Calculated properties

monoclinic HfO2 (P2_1/c), La dopant on a Hf site neighboring a F interstitial, charge -2, atom: Hf with 7 O at 2.00 to 2.32 Å and 1 F at 2.24 Å, 2.2 Å from the defect by DFT-r2SCAN -> ground-state partial charge on hafnium from Bader analysis 2.65 e, defect-induced change in the Bader charge on hafnium 0.00 e